Ti2Ru4PtAl3 (space group R3m), (11-20) surface, 4.3 Å film; DFT-PBEsol; surface energy σ 2.54 J/m2
monoclinic AuZn5 (space group P21/m, no. 11), (001) face, 11.3 Å slab; MACE-MPA-0 (machine-learned potential) (remark: doubtful); surface energy σ 0.80 J/m2
hexagonal Zr3RhCo2Ga3 (space group P-62m, no. 189), (10-10) face, 18.0 Å slab; DFT-PBEsol; surface energy σ 2.28 J/m2
rhombohedral BaCuZn2 (space group R-3m, no. 166), (11-20) face, 4.3 Å slab; DFT-PBEsol; surface energy σ 0.83 J/m2
InGaNAs (space group Pmc21), (110) surface, 16.4 Å film; DFT-PBEsol; surface energy σ 0.66 J/m2
cubic Ba2SrSeO6 (space group Fm-3m, no. 225), (110) face, 8.8 Å slab; r2SCAN+SOC (remark: doubtful: it includes the strain energy of another functional's geometry); surface energy σ 1.27 J/m2
Sr2PtSn6 (space group P-3m1), (0001) surface, 18.0 Å film; r2SCAN+SOC (remark: doubtful: it includes the strain energy of another functional's geometry); surface energy σ 0.62 J/m2
cubic Pd2AuZn (space group Fm-3m, no. 225), (110) face, 11.0 Å slab; hybrid DFT (HSE06) (remark: doubtful: it includes the strain energy of another functional's geometry); surface energy σ 1.14 J/m2
orthorhombic Pd2PtGe2 (space group Cmc21, no. 36), (010) face, 6.8 Å slab; MS-B86bl (remark: doubtful: it includes the strain energy of another functional's geometry); surface energy σ 0.92 J/m2
Fe3Co2Ni2 (space group R3m), (11-20) surface, 3.7 Å film; DFT (r2SCAN); surface energy σ 2.36 J/m2
monoclinic MgZn3SSe3 (space group Cm, no. 8), (010) face, 6.0 Å slab; DFT-PBEsol; surface energy σ 0.45 J/m2
hexagonal Sr3RhN3 (space group P63/m, no. 176), (0001) face, 7.9 Å slab; hybrid DFT (HSE06) (remark: doubtful: it includes the strain energy of another functional's geometry); surface energy σ 0.79 J/m2